DFT results

Formula	Case	Theory	Remark	Average F-Zn ICOHP for added F bonded to 4 Zn (at least one of them more than 0.6 Å above the F) [eV]	Average F-Zn bond order (ICOBI) for added F bonded to 4 Zn (at least one of them more than 0.6 Å above the F)
fluorinated wurtzite ZnO(0001) surface with an initial bridging F coverage of 5.6 nm⁻² and 0.9 O atoms per nm² each replaced by 2 F atoms	1.08 nm² supercell	r2SCAN+rVV10	a rebuilt layer, which a real surface needn't reach; from a provisional projection; the polar slab has an unscreened field	-0.87	0.09